Calculated properties

| Formula | Symmetry | System | Method | Remark | Surface energy [J/m²] |
|---|---|---|---|---|---|
| ZnCd$_4$Te$_5$ | Imm2 | (100) surface, 4.6 Å slab | r²SCAN | doubtful: it includes the strain energy of another functional's geometry | 0.23 |
| TiGeO$_4$ | Pmn2$_1$ | (100) surface, 4.4 Å slab | PBE | doubtful: it includes the strain energy of another functional's geometry | 1.78 |
| hcp Hf | P6$_3$/mmc | (11-20) surface, 8.0 Å slab | PBE | - | 1.85 |
| In$_2$Ni$_3$Sb$_2$ | C2/m | (001) surface, 10.3 Å slab | PET-OMat-S (machine-learned potential) | - | 0.89 |
| R-Nb$_2$O$_5$ | C2/m | (100) surface, 6.5 Å slab | SevenNet-0 (machine-learned potential) | - | 0.63 |
| α-ThSi2-type LaSi$_2$ | - | (100) surface, 6.5 Å slab | LDA | doubtful: it includes the strain energy of another functional's geometry | 1.20 |
| GaIn$_4$P$_4$As | Cm | (010) surface, 4.1 Å slab | PBE+D3(BJ) | doubtful: it includes the strain energy of another functional's geometry | 0.70 |
| NbAlMo | P3m1 | (11-20) surface, 6.8 Å film | revPBE | doubtful: it includes the strain energy of another functional's geometry | 2.12 |
| monoclinic Ag$_2$CO$_3$ | - | (001) surface, 15.0 Å slab | LAK | doubtful: it includes the strain energy of another functional's geometry | 0.60 |
| AlMn$_2$Ta | Fm-3m | (110) surface, 8.4 Å slab | PBE | doubtful: it includes the strain energy of another functional's geometry | 2.38 |
| AlGaZn | R-3m | (0001) surface, 20.6 Å slab | PET-OMAD-S (machine-learned potential) | - | 0.63 |
| PdSeS | Pca2$_1$ | (010) surface, 17.1 Å slab | PBEsol | - | 0.85 |
| PbSrCl$_4$ | R-3m | (11-20) surface, 5.0 Å slab | PBE | - | 0.13 |
| InScY$_2$N$_4$ | I-4m2 | (100) surface, 7.2 Å slab | PBE | - | 0.92 |
| VTiSi$_4$ | Amm2 | (010) surface, 6.9 Å slab | PET-OMat-S (machine-learned potential) | - | 1.83 |
| MgKSb | P6$_3$mc | (10-10) surface, 4.2 Å slab | r²SCAN | doubtful: it includes the strain energy of another functional's geometry | 0.42 |